Simulation summary

HISS predicts that Rb2ZnCl2Br2 (I4/mmm) has a CBM effective mass of 0.46 m₀.
PET-OMat-S (machine-learned potential) predicts that InCu₃S₂ (#12) has a bulk elastic modulus of 39 GPa.
HSE06 predicts that ZrOTe (P4/nmm) has a cell volume per atom of 20.8 Å³/atom.
LDA predicts that PdNiTe₄ (#10) has a mean density of states in a window of roughly ±0.2 eV centred on E_F of 0.455 states/eV per atom.